Calculated properties

AlH(CH3)* dissociating to Al(CH3)* + H* on Al/Cu-terminated θ-CuAl2(101) | RPBE//rev-vdW-DF2 | activation barrier from the adsorbed reactant 0.27 eV